{"formula": "reduced-density amorphous InGaZnO4 (ρ = 4.75 g cm⁻³)", "case": "O atom (bonded to 2 In and 1 Ga; 2.69 Å from the defect) at interstitial H (charge -1; as H on metal; nearest metals Zn at 1.7 Å, In at 2.2 Å, In at 2.2 Å, Ga at 2.9 Å and In at 3.3 Å)", "xc": "LAK on r²SCAN geometries", "remark": "such values missed their lab check; a learned potential made the glass; usually not the lowest form at this charge; includes a lasting rearrangement of the glass", "quadrupole coupling C_Q of ¹⁷O [MHz]": 5.17}